Simulation summary

AM05 predicts that MgZrRh intermetallic (P4/nmm) has a formation energy of -0.51 eV per atom. PBEsol+D3(BJ) gives ordered Ba₀.₂₅Ca₀.₇₅Se (Cmmm) (at the lattice parameters of BaCa₃S₄) a calculated smallest direct gap of 1.543 eV. PBEsol+SOC predicts that MoMn₂Al intermetallic (Fm-3m) (remark: doubtful) has a magnetic moment of 1.05 μB per atom. r2SCAN meta-GGA predicts that wurtzite-derived beryllium silicon nitride has a lowest optical phonon at the zone centre (negative if imaginary) of 303.9 cm⁻¹. r2SCAN+rVV10 predicts that LiAg₂Ge (lithium silver germanide) (Fm-3m) has a calculated band gap of 0.00 eV. rev-vdW-DF2 gives BaSrPH (P63mc) a lowest optical phonon at the zone centre (negative if imaginary) of 55.72 cm⁻¹. WC predicts that BaTeSe₂ (P4mm) (biaxial ε∥ = -1%, (001) plane) (remark: doubtful: the k-points may have missed a band edge, or a crossing of bands) has a density of states within about 0.2 eV of the Fermi level of 0.019 states/eV per atom. WC gives WNb₂Al intermetallic (P4/mmm) a formation energy of -0.11 eV per atom. evGW0@r2SCAN gives Ag2Ga2SeSTe2 (C2) (-0.5% biaxial strain in the (001) plane) a calculated smallest direct gap of 1.484 eV. r2SCAN meta-GGA gives BaNiO2 (Cmcm) (+2.4% shear strain between [001] and [010]) an energy relative to the unstrained cell of 0.659 meV/atom and a shear stress of 0.558 GPa. r2SCAN+SOC predicts that ordered Hf₁.₂₅Zr₀.₇₅S (Cm) has a density of states within about 0.4 eV of the Fermi level of 0.316 states/eV per atom. DFT (PBEsol) gives titanium aluminide (Fd-3m) a density of states within about 0.2 eV of the Fermi level of 1.073 states/eV per atom, a mean Fermi velocity of 2.916 10⁵ m/s, a spin polarisation near the Fermi level of -19.30 %, a Drude plasma energy (mean over directions) of 4.285 eV and a resistivity times mean free path, ρλ (mean over directions) of 9.525 10⁻¹⁶ Ω m². DFT (PBEsol) gives CaMg₃Ta₂N₆ (calcium magnesium tantalum nitride) (P1) (at the lattice parameters of CaMg₃As₂N₆) a static dielectric constant of 9.5. MACE-MPA-0 (machine-learned potential) gives TaNiSi (tantalum nickel silicide) (F-43m) ((001) biaxial strain, ε∥ = +2%, ε⊥ = 0) an energy relative to the unstrained cell of 17.95 meV/atom and a mean in-plane stress, positive in tension of 9.049 GPa. HSE06 hybrid DFT gives Mn3SnAs (P-4m2) a density of states within about 0.4 eV of the Fermi level of 0.345 states/eV per atom and a largest spin moment on one atom of 4.555 μB. DFT (PBEsol) gives ZrTiNb4Mo6 (C2/m) a bulk modulus of 210 GPa. r2SCAN+SOC predicts that ReIr₅ intermetallic (Cmmm) (biaxial ε∥ = -1.5%, (001) plane) has a density of states within about 0.2 eV of the Fermi level of 0.729 states/eV per atom, an energy relative to the unstrained cell of 14.27 meV/atom and a mean in-plane stress, positive in tension of -10.94 GPa. Stillinger-Weber (force field) gives ordered Cd₀.₄Zn₀.₆Te (R3m) a shear modulus (Hill average) of 20.64 GPa, a Young's modulus (Hill average) of 54.34 GPa, an elastic constant C11 of 84.32 GPa, an elastic constant C12 of 37.96 GPa, an elastic constant C13 of 31.63 GPa and an elastic constant C33 of 75.23 GPa. HISS+SOC predicts that Mg₄PAsI₂ (P2/m) has a volume of 24.2 Å³ per atom. r2SCAN meta-GGA predicts that lithium hexafluorostannate (P-31m) (remark: without LO-TO splitting) has a highest zone-center phonon of 572 cm⁻¹. DSH predicts that ordered Cs₀.₅Rb₀.₅InBr₃ (Cm) has a calculated band gap of 5.24 eV. MACE-MPA-0 (machine-learned potential) predicts that TaVCu₆Zn₄ intermetallic (I4/mmm) has a transverse speed of sound in a polycrystal of 2.128 km/s and an elastic Debye temperature of 300.9 K. DFT (PBEsol) gives Ba₂CN₂Cl₂ (C2/m) a formation energy of -1.66 eV per atom. DFT (PBEsol) predicts that ZrPtCoAl intermetallic (F-43m) (remark: not the ground state) has a largest spin moment on one atom of 1.208 μB. r2SCAN meta-GGA gives Sc₆O (scandium oxide) (P-31m) a volume of 21.0 Å³ per atom. PET-OMAD-S (machine-learned potential) gives HfZr₂Pt₃Ga₃ intermetallic (Amm2) a shear modulus (Hill average) of 63.04 GPa, a Young's modulus (Hill average) of 166.8 GPa, a Poisson's ratio (Hill average) of 0.323, a longitudinal speed of sound in a polycrystal of 4.404 km/s, a transverse speed of sound in a polycrystal of 2.252 km/s and an elastic Debye temperature of 291.3 K. optB86b-vdW+U predicts that rutile vanadium dioxide (remark: doubtful: the run may have ended in a false, metastable or unconverged electronic or spin state) has a largest spin moment on one atom of 1.177 μB. B1WC gives zinc molybdate (I4₁/a) a calculated smallest direct gap of 3.195 eV. When ZnMoO4 (wolframite, P2/c) is measured, the band gap is 3.22 eV. r2SCAN+D3(BJ) predicts that HfSrP₂O₈ (P-3m1) has a lowest optical phonon at the zone centre (negative if imaginary) of -49.92 cm⁻¹, a mean electronic relative permittivity of 2.903, a long-wavelength refractive index (mean over directions) of 1.704 and a birefringence (extraordinary less ordinary index) of 0.007. DFT (PBEsol) predicts that ScKTe₂ (scandium potassium telluride) (P-3m1) has a lowest optical phonon at the zone centre (negative if imaginary) of 88.43 cm⁻¹. WC predicts that CsCl-type CdLa has a density of states within about 0.2 eV of the Fermi level of 1.211 states/eV per atom and a mean Fermi velocity of 3.496 10⁵ m/s. DFT-LDA predicts that aluminum monoselenide (P6₃/mmc) (remark: doubtful: it includes the strain energy of another functional's geometry) has an energy relative to the R3m structure of 224.7 meV/atom.